First-principles data

(110)-oriented copper with 16.7 × 10¹⁴ sulfur atoms/cm² added to its bare surface, recoil ejection of S from the surface, kick along the outward normal to the S atom, which has 4 S-Cu bonds to the surface and is outermost, 0.72 nm² cell at 0 K, one trajectory after a recoil of 5.734 eV by r²SCAN molecular dynamics → S rise (t = 9.11 fs) 0.52 Å, S rise (t = 19.53 fs) 1.06 Å, S rise (t = 32.38 fs) 1.58 Å, S rise (t = 45.71 fs) 2.02 Å, S rise (t = 66.15 fs) 2.54 Å, S rise (t = 91.38 fs) 3.01 Å